Zn₂NiSeO₆ (C2/c) | r2SCAN+U | other spins edge below the valence band top: 0.57 eV | other spins edge above the conduction band bottom: 0.07 eV